Computed values

When Au₄Zn₈Ga (Pmm2) is calculated with r2SCAN, the volume is 16.6 Å^3/atom. We ran r2SCAN on Ir₆Zn₅Sn (Immm) and found that its volume is 14.1 Å^3/atom. When LiTl5Br6 (C2/m) is calculated with r2SCAN+rVV10, the volume is 32.6 Å^3/atom. We ran r2SCAN+rVV10 on Sr₃Po₂Se (P3̄m1) and found that its volume is 36.2 Å^3/atom. We ran r2SCAN on AgInNpS4 (Imma) and found that its volume is 24.2 Å^3/atom. We ran r2SCAN on Hf₂ZrAl₂ (P4/mbm) and found that its volume is 19.9 Å^3/atom. We ran r2SCAN on Y3Ga2Al7 (Cmmm) and found that its volume is 19.8 Å^3/atom. We ran r2SCAN+rVV10 on K₃BiP₂S₈ (P2₁2₁2₁) and found that its volume is 25.8 Å^3/atom. When Li₆Sn₂O₇ (P1̄) is calculated with r2SCAN, the volume is 10.2 Å^3/atom. We ran r2SCAN on SrMnNiP₂ (I4̄m2) and found that its volume is 17.9 Å^3/atom. We ran r2SCAN+rVV10 on Cs₂(N₃)Br (P4/mbm) and found that its volume is 26.7 Å^3/atom. When Ca₂Cu₃AgAs₄ (P4̄m2) is calculated with r2SCAN, the volume is 18.4 Å^3/atom.